Computed values

According to GGA-PBEsol, ruthenium replacing platinum at the 60-degree (1/2)⟨110⟩ dislocation in platinum [Fm-3m, cubic] (1/2⟨110⟩(111) slip system, dislocation line along ⟨110⟩, one defect every 8.3 Å along the dislocation) has a nearest-neighbor distance of Ru in the bulk of 2.74 Å and a Löwdin charge of Ru in the bulk of 0.12 e.